Simulation summary

Calculations on a Mo<sub>2</sub>GaC MAX phase(10-10) slab in P6<sub>3</sub>/mmc, No. 194 (slab thickness = 10.5 Å) with DFT-PBEsol yield a surface energy of 2.88 J/m2. Calculations on the monoclinic KAuCl2(010) surface in #12 (slab thickness = 14.8 Å) with HISS yield an electron affinity of 1.81 eV. With vdW-DF2, we obtain for trigonal CrTiHfN<sub>3</sub> in P3m1, No. 156 (remark: not the ground state) a density of states within about 0.4 eV of the Fermi level of 0.377 states/eV per atom, a spin polarisation near the Fermi level of -2.63 % and a largest spin moment on one atom of 2.422 μB. Calculations on a trigonal Y<sub>3</sub>Pd<sub>2</sub>Zn(10-10) slab in P-3m1, No. 164 (slab thickness = 8.5 Å) with PET-MAD-S 1.6 (machine-learned potential) yield a surface energy of 1.22 J/m2. Calculations on a rhombohedral BaCu<sub>2</sub>Al(11-20) slab in R-3m, No. 166 (slab thickness = 12.8 Å) with HSE12 (remark: doubtful) yield a density of states within about 0.2 eV of the Fermi level of 0.540 states/eV per atom. Calculations on monoclinic Ca<sub>2</sub>Zn<sub>2</sub>AsPH<sub>2</sub> in Cm, No. 8 with PET-OMat-S (machine-learned potential) yield a volume of 17.6 Å³/atom. Calculations on Re<sub>Ga</sub> in chalcopyrite AgGaTe<sub>2</sub> (substituted fraction x = 1/8) with PET-OMAD-S (machine-learned potential) yield a substitution energy of 3.73 eV. With MACE-MPA-0+D3(BJ) (machine-learned potential), we obtain for the (111) surface of Rb2ReCl6 in Fm-3m (5.7 Å film) (remark: not the ground state) a surface energy of 0.18 J/m2. With DFT-r2SCAN, we obtain for neutral V<sub>O</sub> (next to 1 Al, 1 In and 2 Mg) in monoclinic MgInAlO<sub>4</sub> in Cm, No. 8 (calculated in a cell of 28 atoms) a mean outward shift of the defect site's first shell of neighbours of 0.011 Å and a largest shift of a host atom of 0.846 Å. With SevenNet-0 (machine-learned potential), we obtain for neutral V<sub>Si</sub> (site 5 of 6) in monoclinic GeSi<sub>5</sub> in C2, No. 5 (germanium-rich, 48 atoms/cell) a formation energy of 2.24 eV. Calculations on a neutral Se-on-Te antisite (site 1 of 4) in Mo4SSe3Te4 in P1 (24-atom cell) with DFT-HSE06 yield a calculated widest gap near the Fermi level of 0.886 eV and a calculated gap between filled and empty levels of 0.886 eV. With DFT-PBEsol, we obtain for tetragonal Sc<sub>2</sub>ZnAl<sub>2</sub> in P4/mbm, No. 127 (remark: without LO-TO splitting) a highest zone-center phonon frequency of 386 cm-1. Calculations on a rhombohedral Cd<sub>3</sub>Hg<sub>2</sub>S<sub>2</sub>Te<sub>3</sub>(11-20) slab in R3m, No. 160 (slab thickness = 6.6 Å) with vdW-DF2 yield an electron affinity of 4.09 eV. Calculations on Cu<sub>Zn</sub> in orthorhombic Cd<sub>2</sub>HgZnTe<sub>4</sub> in Amm2, No. 38 (substituted fraction x = 1/4) with MACE-MPA-0 (machine-learned potential) yield a substitution energy of 0.71 eV. With DFT-r2SCAN, we obtain for tetragonal Ca<sub>2</sub>MgIn<sub>3</sub>Zn<sub>8</sub> in P-4m2, No. 115 a density of 5.800 g/cm³, a mean distance to the nearest neighbour of 2.706 Å, a lattice constant a of 6.955 Å, a lattice constant c of 5.753 Å, a mean distance from Mg to its 10 nearest neighbours of 2.804 Å and a mean distance from In to its 10 nearest neighbours of 2.956 Å. With DFT-r2SCAN, we obtain for Ba7Sr4Ca in P-3m1 a volume of 59.7 Å³/atom. With DFT-HSE06, we obtain for the (100) surface of Hf4Se in I-42d (4.1 Å film) a calculated band gap of 0.00 eV. With r2SCAN+rVV10, we obtain for Sr2ZnPAs in P21/m a calculated band gap of 0.79 eV. Calculations on an orthorhombic Mg<sub>2</sub>GeSiN<sub>4</sub>(1 1 0) slab in Pmn2<sub>1</sub>, No. 31 (slab thickness = 8.4 Å) with PET-OMAD-S (machine-learned potential) yield a surface energy of 1.59 J/m2. Calculations on a sheet of monoclinic W<sub>3</sub>MoS<sub>4</sub>Te<sub>4</sub> in Cm, No. 8 (N = 2 layers) with HISS yield an electron affinity of 3.72 eV. With r2SCAN+SOC, we obtain for tetragonal La<sub>4</sub>RhPd in P4/mcc, No. 124 (remark: doubtful: it includes the strain energy of another functional's geometry) a formation energy of -0.52 eV/atom. Calculations on tetragonal Mg<sub>5</sub>Sc<sub>4</sub> in I4/mmm, No. 139 with DFT-r2SCAN (remark: doubtful: the average over energy may be far from the value at the Fermi level itself, and can even change the other way) yield a density of states within about 0.4 eV of the Fermi level of 0.914 states/eV per atom. With r2SCAN+D3(BJ), we obtain for the (100) surface of Zr2RuGe2 in P4/mbm (16.1 Å film) a work function of 3.98 eV. With HISS, we obtain for Ge substituting for Si in Ca2Pd3Si in R-3m (12.5% Ge) a density of states within about 0.4 eV of the Fermi level of 0.198 states/eV per atom.